DFT results

tetragonal Cs2SiBrI5 (space group I4mm); PBE; volume 43.1 Å³/atom
rhombohedral ScLaInAlO6 (space group R3); SevenNet-l3i5 (machine-learned potential); volume 12.1 Å³/atom